## monoclinic BaMoO4 (barium molybdate) [P21/m], (001)-oriented surface, 14.9 Å film
HISS+SOC results
ionisation energy: 7.35 eV

## orthorhombic W4NbMoGe4Si8 [Amm2]
DFT (LDA) results
remark: doubtful: it includes the strain energy of another functional's geometry
E_f: -0.33 eV atom⁻¹

## K3HfTa2O9 [P-3m1], Ru substituting for Ta, 1 in 6
DFT-PBEsol results
substitutional energy: 6.07 eV

## tetragonal RuAg2O5 [I4mm]
r2SCAN+D3(BJ) results
mean atomic volume: 14.6 Å³ per atom

## TiV6Mo5, (010) film, about 13 Å thick ({110} on the underlying cubic axes)
DFT-r2SCAN results
density of states within about 0.2 eV of the Fermi energy: 1.128 states/eV per atom

## CdHg4Se2S3 [C2]
DFT-r2SCAN results
CdHg4Se5–CdHg4S5 mixing energy (I-4 endmembers as reference): 4.324 meV/atom

## monoclinic La2Y3GaSe4 [Cm]
DFT-r2SCAN results
density of states within about 0.4 eV of the Fermi energy: 0.364 states/eV per atom

## orthorhombic CrPt5 [Amm2], Mo replacing Cr, 1 in 6
DFT-PBEsol results
length of lattice vector a: 4.535 Å
cell parameter along the b axis: 8.219 Å
cell length c: 4.744 Å
average distance from the dopant site to its 12 nearest neighbors: 2.749 Å
atomic volume change ΔΩ/Ω_0: 0.438 %

## MgRh2 [P63/mmc]
rev-vdW-DF2 results
density of states within about 0.4 eV of the Fermi energy: 0.819 states/eV per atom

## Cu2CdSnTe4 [I-42m], W substituting for Cd, 1 in 4
PET-OMat-S (machine-learned potential) results
substitutional energy: 3.10 eV

## tetragonal Mg2HgZnSe4 [I-42m]
DFT-r2SCAN results
elastic tensor component C44: 26.58 GPa
Hill-averaged Poisson ratio: 0.341
longitudinal acoustic velocity (polycrystalline average): 3.952 km s⁻¹
S-wave velocity of the polycrystalline material: 1.940 km s⁻¹
elastic Debye temperature θ_D: 218.7 K

## monoclinic Na2Li2NpO5 [Cm]
DFT-PBEsol results
net spin moment: 0.10 Bohr magnetons per atom

## Mg3TaPd4 [P4/mmm], Hf substituting for Ta, 1 in 4
r2SCAN+D3(BJ)-ATM results
remark: doubtful: it includes the strain energy of another functional's geometry
substitutional energy: -0.75 eV

## Ag2Al [P4/nmm], (100) surface, 8.6 Å film
MS-PBEl results
work function φ: 4.01 eV

## rhombohedral Ga3AlAs3Sb [R3m], Se replacing As (site 2 of 3), 1 in 12
SCAN results
remark: doubtful: it includes the strain energy of another functional's geometry
substitutional energy: 0.35 eV

## orthorhombic BaPtZn3 [Cmc21], (010)-oriented surface, 12.0 Å film
r2SCAN+D3(BJ)-ATM results
specific surface energy: 0.75 J m⁻²

## Co3Pd [Pm-3m]
MACE-MPA-0 (machine-learned potential) results
longitudinal acoustic velocity (polycrystalline average): 5.780 km s⁻¹
S-wave velocity of the polycrystalline material: 3.234 km s⁻¹
elastic Debye temperature θ_D: 466.1 K

## trigonal Ti2TaB6 [P-31m], neutral H in an interstitial position, 27-atom cell, from the pure elements
DFT-PBEsol results
E_form: 1.77 eV

## VNi2Al [Fm-3m], (110) surface, 4.1 Å film
DFT (LDA) results
remark: doubtful: it includes the strain energy of another functional's geometry
specific surface energy: 2.20 J m⁻²

## triclinic ZrTiSi4 [P-1]
PET-OMat-S (machine-learned potential) results
mean atomic volume: 15.7 Å³ per atom

## orthorhombic IrCo6Pt [Pmmm]
MS-B86bl results
density of states within about 0.4 eV of the Fermi energy: 0.925 states/eV per atom
spin polarisation of the electronic states near the Fermi level: -42.14 %
highest spin magnetic moment among all atomic sites: 1.903 μ_B

## tetragonal RhCo6Pt [P4/mmm], neutral missing Co atom (next to 8 Co, 2 Pt and 2 Rh), 32-atom cell, from the pure elements
MACE-MPA-0 (machine-learned potential) results
E_form: 1.51 eV

## cubic Ti4C3N [Pm-3m], S replacing N, 1 in 4
DFT (LDA) results
density of states within about 0.4 eV of the Fermi energy: 0.282 states/eV per atom

## trigonal Ti6N2O [P-31m], (10-10)-oriented surface, 4.5 Å film
DFT-r2SCAN results
density of states within about 0.2 eV of the Fermi energy: 0.701 states/eV per atom